{"formula": "Cd₈Mg₈OSe₈S₇", "sg": "Cm, no. 8", "xc": "HSEsol", "magnetic moment [Bohr magnetons per atom]": 0.0}
{"formula": "GaSiTe", "sg": "R-3m", "xc": "an optimally tuned hybrid with spin-orbit coupling", "calculated electronic band gap [eV]": 1.5}
{"formula": "NbTiC", "sg": "Imma, no. 74", "xc": "r2SCAN", "magnetic moment [Bohr magnetons per atom]": 0.0}
{"formula": "Hf3SnO8", "sg": "I-42m", "xc": "r2SCAN", "density [g/cc]": 9.65, "energy above the convex hull of competing phases [meV/atom]": 68, "cohesion energy [eV per atom]": 7.01}
{"formula": "zirconium oxide (ZrO₂)", "sg": "Pca2₁, no. 29", "case": "Li interstitial (Liᵢ)", "xc": "r2SCAN", "binding energy of a single interstitial Li atom [eV]": -1.39, "insertion voltage for a single Li atom [V]": -1.39, "volume change on inserting one Li atom [Å³]": 7.2, "change in total magnetization of the cell upon insertion of one Li atom [μ_B]": 1}
{"formula": "MgNb2B6", "sg": "P6/mmm", "xc": "r2SCAN", "cell volume per atom [A^3/atom]": 9}
{"formula": "aluminium monosulfide (AlS)", "sg": "Pnnm, no. 58", "xc": "HSE06", "calculated lowest direct bandgap [eV]": 2.68}
{"formula": "β-K2SO4-type thallium(I) selenate", "xc": "r2SCAN", "bulk modulus [GPa]": 24}